## Ti3MoSi4 (space group Pmmm), -1.5% biaxial strain in the (010) plane
PBEsol results
lattice constant a: 3.440 Å
lattice constant b: 4.390 Å
lattice constant c: 7.399 Å
density: 5.229 g/cm³
mean distance to the nearest neighbour: 2.522 Å
shortest distance from Si to its first shell of neighbours: 2.514 Å

## RuNi3Si8 (space group Cmmm), -0.5% biaxial strain in the (001) plane
PBEsol results
lattice constant a: 7.700 Å
lattice constant b: 10.81 Å
lattice constant c: 3.860 Å
density: 5.188 g/cm³
mean distance to the nearest neighbour: 2.340 Å
shortest distance from Ru to its first shell of neighbours: 2.384 Å